Q: What does r²SCAN give for DyFe6Ga6 in Immm?
A: The atomic volume is 14.2 Å3/atom.

Q: What does r2SCAN+rVV10 give for MgBi2S4 in R-3m, no. 166?
A: The atomic volume is 23.8 Å3/atom.